r2SCAN predicts that a (10-11)-oriented surface of titanium gallium boride Ti3GaB8 (space group P6/mmm) has a work function of 4.33 eV.

r2SCAN gives the (210) surface of HfMnSi (space group Pnma) a work function of 4.43 eV.

r2SCAN predicts that intermetallic Rh2CoGa (331) (space group Fm-3m) has a work function of 4.68 eV.

r2SCAN gives intermetallic Nb2Tc (213) (space group I4/mmm) a work function of 3.80 eV.

r2SCAN predicts that Co2GeSi (10-1) (space group P2_1) (no spin) has a work function of 4.98 eV.

r2SCAN predicts that G-phase MnAl12 (111) has a work function of 4.26 eV.

r2SCAN gives Zr5CSb3 (11-20) (space group P6_3/mcm) a work function of 4.17 eV.

r2SCAN predicts that intermetallic Ti2MnCo (311) (space group Fm-3m) has a work function of 3.36 eV.

r2SCAN gives the (111) surface of NbV5C3 (space group C2/m) a work function of 4.25 eV.

r2SCAN gives intermetallic Ta3W (111) (space group P4/nmm) a work function of 4.41 eV.

r2SCAN gives intermetallic Ti2Mn3Al (021) (space group C2/m) a work function of 4.05 eV.

r2SCAN predicts that the (231) surface of Mn4Pd (space group I4/m) has a work function of 4.16 eV.